DFT results

r2SCAN+rVV10 run on BeNi in Pm-3m, (110) surface, 9.1 Å film finished: surface energy σ = 2.8 J m⁻²
PBE run on clausthalite (PbSe), (001) surface, film thickness 6.1 Å (remark: doubtful: it includes the strain energy of another functional's geometry) finished: surface energy σ = 0.2 J m⁻²
MEAM (force field) run on C11b Ti2Pd, (100) surface, film thickness 4.6 Å finished: surface energy σ = 2.8 J m⁻²
PBE run on triclinic RuP4, (001) surface, film thickness 11.6 Å (remark: doubtful: it includes the strain energy of another functional's geometry) finished: surface energy σ = 1.4 J m⁻²
r2SCAN run on TaNbP2 in Pmm2, (010) surface, 11.6 Å film finished: surface energy σ = 2.8 J m⁻²
PET-OMat-S (machine-learned potential) run on Mg2Si in No. 225, (110) surface, film thickness 8.9 Å finished: surface energy σ = 0.8 J m⁻²
MACE-MPA-0 (machine-learned potential) run on GeSiO4 in No. 9, (010) surface, film thickness 8.9 Å finished: surface energy σ = 1.5 J m⁻²
PBEsol run on orthorhombic BaCl2 in No. 62, (010) surface, film thickness 4.7 Å finished: surface energy σ = 0.2 J m⁻²